First-principles data

CrCoRh2 in No. 139 / r2SCAN meta-GGA / elastic constant (C11): 291 GPa / elastic constant (C12): 121 GPa / elastic constant (C13): 157 GPa / elastic constant (C33): 290 GPa / elastic constant (C44): 157 GPa / elastic constant (C66): 141 GPa
MgZrRhZn in No. 216 / r2SCAN meta-GGA / elastic constant (C11): 161 GPa / elastic constant (C12): 104 GPa / elastic constant (C44): 60.2 GPa